With ωB97M-V//ωB97X-D3(BJ), we obtain for gaseous CH2ICF2 (remark: not checked against measurements) an adiabatic ionization energy of 7.67 eV. With ωB97M-V//ωB97X-D3(BJ), we obtain for gaseous SnH(NHMe2) (name: (dimethylamine)hydridotin) (remark: not checked against measurements) an adiabatic ionization energy of 5.88 eV. Calculations on gaseous VF5 (name: vanadium pentafluoride) with ωB97M-V//ωB97X-D3(BJ) (remark: not checked against measurements) yield an adiabatic ionization energy of 12.97 eV, a vertical electron affinity of 3.88 eV, an adiabatic electron affinity of 4.49 eV and an anion vertical detachment energy of 5.04 eV. Calculations on gaseous GeHI (name: iodogermylene) with CCSD(T)//ωB97X-D3(BJ) (remark: not checked against measurements) yield an adiabatic ionization energy of 8.94 eV and an adiabatic electron affinity of 1.54 eV. Calculations on gaseous CoI(CO)2 (name: dicarbonyliodocobalt) with ωB97M-V//ωB97X-D3(BJ) (remark: not checked against measurements; a ground state's spin is unsure) yield an adiabatic ionization energy of 8.41 eV. With ωB97M-V//ωB97X-D3(BJ), we obtain for gaseous CoOCl2 (name: dichlorooxocobalt) (remark: not checked against measurements; unsure, as CCSD(T) disagrees) an adiabatic ionization energy (the cation is rearranged) of 10.38 eV. Calculations on gaseous RuOBr (name: bromooxoruthenium) with ωB97M-V//ωB97X-D3(BJ) (remark: not checked against measurements; a ground state's spin is unsure) yield an adiabatic ionization energy of 8.99 eV, a vertical electron affinity of 2.16 eV and an adiabatic electron affinity of 2.58 eV. With r2SCAN-D4//ωB97X-D3(BJ), we obtain for gaseous Co(OMe) (name: methoxocobalt) (remark: not checked against measurements; a ground state's spin is unsure) an adiabatic ionization energy of 7.57 eV, a vertical electron affinity of 1.16 eV and an adiabatic electron affinity of 1.22 eV. Calculations on gaseous C6H5FN (SMILES [NH]c1ccc(F)cc1) with ωB97M-V//ωB97X-D3(BJ) (remark: not checked against measurements) yield an adiabatic ionization energy of 7.85 eV. With ωB97M-V//ωB97X-D3(BJ), we obtain for gaseous Fe(NH2) (name: amidoiron) (remark: not checked against measurements; a ground state's spin is unsure) an adiabatic ionization energy of 6.95 eV. With r2SCAN-D4//ωB97X-D3(BJ), we obtain for gaseous CHCl (name: chloromethylene) (remark: a ground state's spin is unsure) an adiabatic ionization energy of 9.09 eV. With ωB97M-V//ωB97X-D3(BJ), we obtain for gaseous InCl(NHtBu) (name: (tert-butylamido)chloroindium) (remark: not checked against measurements) an adiabatic ionization energy of 6.93 eV.